Computed values

formula  case  theory  remark  result
methylated a-SiO₂ slab modeling SiOCH, bearing 2.8 Si-CH₃ groups and 1.4 OH groups per nm²  reaction O-H* + AlCl3 → O-AlCl2* + HCl, 1.45 nm² slab cell, gas phase at 10 Pa  transition-state theory on r²SCAN+rVV10  this method missed its lab check on sticking probabilities; a lower path may exist; one patch of a glass that a learned potential made; the slab may have a lower form  Arrhenius activation energy of the reaction from the adsorbed state (250 °C) 0.68 eV; log10 of the prefactor of the reaction from the adsorbed state in s⁻¹ (250 °C) 12.8; log10 of the rate constant of the reaction from the adsorbed state in s⁻¹ (250 °C) 6.2; log10 of the reverse rate constant in s⁻¹ (250 °C) 11.6; log10 of the reaction probability per collision (250 °C) 0.0
a-Si₃N₄ with 4.3 NH₂/nm² and 4.3 NH/nm²  reaction N-H* + MoCl5 → N-MoCl4* + HCl, 1.16 nm² slab cell, gas phase at 10 Pa  transition-state theory on HSE06-D3(BJ)//r²SCAN+rVV10  r2SCAN+rVV10 missed its lab check on sticking probabilities; includes a surface proton's move; its edge-sharing tetrahedra may be unusually reactive; one patch of a glass that a learned potential made; the slab has a lower form  Arrhenius activation energy of the reaction from the adsorbed state (250 °C) 1.51 eV; log10 of the rate constant of the reaction from the adsorbed state in s⁻¹ (250 °C) -2.2
clean tungsten (110) surface  reaction HfCp2Me2 → Hf(C5H5)2Me* + Me* (HfCp2Me2 = bis(cyclopentadienyl)dimethylhafnium) at a full inhibitor layer of trimethoxy(propyl)silane (bound by Si(nPr)(OMe)3 → SiC5H13O2* + CH2O* + ½ H2; 2.0 per nm²), less one molecule per cell,, 1.48 nm² slab cell, gas phase at 10 Pa  transition-state theory on r²SCAN+rVV10  not checked against measurements; from a constrained structure, not a true saddle; the reference layer relaxed to a lower form; the true top may be higher; with estimated vibrations  Arrhenius activation energy of the reaction from the adsorbed state (250 °C) 1.57 eV; log10 of the prefactor of the reaction from the adsorbed state in s⁻¹ (250 °C) 13.1; log10 of the rate constant of the reaction from the adsorbed state in s⁻¹ (250 °C) -2.0; log10 of the reverse rate constant in s⁻¹ (250 °C) 4.5; log10 of the forward rate per site in s⁻¹, ignoring the reverse reaction (250 °C) -2.0